HfGeO4 (I41/a), neutral Ge-on-Hf antisite, 24-atom cell by DFT (PBEsol) -> mean radial shift ⟨Δr⟩ of the defect's first neighbours (negative if inward) -0.034 Å, largest displacement of a host atom 0.184 Å